Within HSE06 ΔSCF on r2SCAN geometries, the nearest metal to an H on metal at interstitial H (charge -1) in amorphous Ga-Zn-O with Ga:Zn = 2:1 (remark: not checked against measurements; a learned potential made the glass; some sites include a lasting rearrangement of the glass; most sites probably have a lower form) is found to have a site-to-site variation (1σ) in the Ga 2p core-level shift across the 24 sites where the atom in question is Ga of 0.36 eV and a site-to-site variation (1σ) in the Zn 2p core-level shift across the 8 sites where the atom in question is Zn of 0.39 eV.
The nearest metal to an H on metal at interstitial H (charge -1) in amorphous Ga-Zn-O with Ga:Zn = 5:1 was studied in LAK ΔSCF on r2SCAN geometries (remark: not checked against measurements; a learned potential made the glass; some sites include a lasting rearrangement of the glass; most sites probably have a lower form), where its site-to-site variation (1σ) in the Ga 2p core-level shift across the 26 sites where the atom in question is Ga equals 0.29 eV and its site-to-site variation (1σ) in the Zn 2p core-level shift across the 6 sites where the atom in question is Zn equals 0.34 eV.
The nearest metal to an H on metal at an O vacancy holding one H (charge -1; with two electrons trapped on metals) in amorphous phase of In-Ga-Zn-O with 4:2:3 cation stoichiometry was studied in r2SCAN ΔSCF (remark: not checked against measurements; a learned potential made the glass; some sites may ionize in a larger cell; some sites include a lasting rearrangement of the glass; most sites are probably less stable than at charge +1), where its site-to-site variation (1σ) in the Ga 2p core-level shift across the 8 sites where the atom in question is Ga equals 0.27 eV.
The nearest metal to an H on metal at an O vacancy holding two H (charge +2) in amorphous phase of In-Ga-Zn-O with 1:3:6 cation stoichiometry was studied in HSE06 ΔSCF on r2SCAN geometries (remark: not checked against measurements; a learned potential made the glass; some sites aren't minima in HSE06; some sites include a lasting rearrangement of the glass), where its site-to-site variation (1σ) in the Ga 2p core-level shift across the 6 sites where the atom in question is Ga equals 0.23 eV.